Computed values

| formula | system | functional | remark | log10 of the prefactor of the reaction from the adsorbed state in s⁻¹ (250 °C) | log10 of the rate constant of the reaction from the adsorbed state in s⁻¹ (250 °C) |
|---|---|---|---|---|---|
| OH-terminated amorphous HfO2 (6.7 OH nm⁻²) | reaction O-H* + HfCp2Me2 → O-Hf(C5H5)Me2* + CpH (HfCp2Me2 = bis(cyclopentadienyl)dimethylhafnium) at a full inhibitor layer of (dimethylamino)trimethylsilane (bound by SiMe3(NMe2) + H* → SiC3H9* + C2H7N; 2.5 per nm²), less one molecule per cell,, in-plane cell area 1.19 nm², pressure of the gas 10 Pa | transition-state theory on r²SCAN+rVV10 | not checked against measurements; from a constrained structure, not a true saddle; one patch of a glass that a learned potential made; with estimated vibrations | 11.3 | -11.3 |
| bare tungsten(110) | reaction Ta(NtBu)(NMe2)3 → Ta(NtBu)(NMe2)2* + NMe2* (Ta(NtBu)(NMe2)3 = (tert-butylimido)tris(dimethylamido)tantalum) at a full inhibitor layer of butanethiol (bound by BuSH → C4H9* + S* + ½ H2; 2.7 per nm²), in-plane cell area 1.48 nm², pressure of the gas 10 Pa | transition-state theory on r²SCAN+rVV10 | not checked against measurements; the inhibitors move aside, over an unknown barrier; with estimated vibrations | 9.1 | -0.8 |
| OH-terminated amorphous SiO2 (4.1 OH nm⁻²) | reaction O-[C3H9Si]* + HfCp(OMe)3 → O-Hf(C5H5)(OMe)2* + [C3H9Si]OMe (HfCp(OMe)3 = (cyclopentadienyl)trimethoxohafnium) at a full inhibitor layer of (dimethylamino)trimethylsilane (bound by SiMe3(NMe2) + H* → SiC3H9* + C2H7N; 2.8 per nm²), in-plane cell area 1.45 nm², pressure of the gas 10 Pa | transition-state theory on r²SCAN+rVV10 | not checked against measurements; one patch of a glass that a learned potential made; the slab has a lower form; with estimated vibrations | 7.3 | -7.3 |
| amorphous Si3N4 with 4.3 NH2 and 4.3 NH per nm², carrying the product of N-H* + Ru(EtCp)2 → N-Ru(EtCp)* + EtCpH | reaction Ru(EtCp)* + H2 → RuH* + EtCpH, in-plane cell area 1.16 nm², pressure of the gas 10 Pa | transition-state theory on r²SCAN+rVV10 | not checked against measurements; its edge-sharing tetrahedra may be unusually reactive; one patch of a glass that a learned potential made; the precursor's own reaction is doubtful; the slab has a lower form; with estimated vibrations | 10.4 | 2.7 |
| clean TiSi2(001) with the C54 structure | reaction [C4H7O]* + Hf(NMe2)4 → NMe2* + [C4H7O]Hf(NMe2)3* (Hf(NMe2)4 = tetrakis(dimethylamido)hafnium) at a full inhibitor layer of butanal (bound by butanal → C4H7O* + H*; 3.8 per nm²), less one molecule per cell,, in-plane cell area 1.57 nm², pressure of the gas 10 Pa | transition-state theory on r²SCAN+rVV10 | not checked against measurements; an unconfirmed saddle; the slab has a lower form; with estimated vibrations | 8.1 | -3.1 |
| bare TiN(100) slab | reaction [C6H3N3]H* + RuO4 → [C6H3N3]ORuO2(OH)* at a full inhibitor layer of benzotriazole (bound by benzotriazole → C6H4N3* + ½ H2; 5.0 per nm²), less one molecule per cell,, in-plane cell area 1.78 nm², pressure of the gas 10 Pa | transition-state theory on r²SCAN+rVV10 | not checked against measurements; the adsorbed precursor is ionized, so this holds only at about one per cell; with estimated vibrations | 11.7 | 2.0 |
| amorphous Al2O3 with 7.2 OH per nm² | reaction Zr(NMe2)4 → Zr(NMe2)3* + NMe2* (Zr(NMe2)4 = tetrakis(dimethylamido)zirconium), 1.11 nm² cell, gas at 10 Pa | transition-state theory on r²SCAN+rVV10 | this method missed its lab check on sticking probabilities; crowded by its periodic images; includes a surface proton's move; one patch of a glass that a learned potential made; other bonds change too; the saddle may be that of another motion; the slab has a lower form; with estimated vibrations | 11.8 | 1.5 |
| bare WC(0001), ending in W | reaction Hf(NMe2)4 → Hf(NMe2)3* + NMe2* (Hf(NMe2)4 = tetrakis(dimethylamido)hafnium), in-plane cell area 0.88 nm², pressure of the gas 10 Pa | transition-state theory on r²SCAN+rVV10 | this method missed its lab check on sticking probabilities; crowded by its periodic images; with estimated vibrations | 13.4 | 4.9 |